Calculations on Al_{Ga}-Be_{Ga} in alpha-GaN (charge 0, spin 1/2, about Cs symmetry, nucleus: Ga with 4 N at 1.94 to 1.95 Å, 4.36 Å from the atom with the most spin, mean of 2 alike) with PBEsol on HSE06 geometries (remark: the isotropic part lacks core polarization) yield an A_iso(⁶⁹Ga) of -7.79 MHz and a ⁶⁹Ga anisotropic hyperfine parameter b (A∥ = a + 2b) of 0.93 MHz.
Calculations on Fe on Ga's site next to Li on Ga's site in beta-Ga2O3 (space group C2/m) (charge 0, spin 5/2, on the Ga site with 4 O at a mean 1.84 Å and the Ga site with 6 O at a mean 2.00 Å, about C1 symmetry, nucleus: Ga with 6 O at 1.92 to 2.09 Å, 5.61 Å from the atom with the most spin) with r2SCAN on HSE06 geometries (remark: the isotropic part lacks core polarization; in a test radical the isotropic part was over 25% off the all-electron value) yield an A_iso(⁶⁹Ga) of -12.5 MHz and a ⁶⁹Ga anisotropic hyperfine parameter b (A∥ = a + 2b) of -0.21 MHz.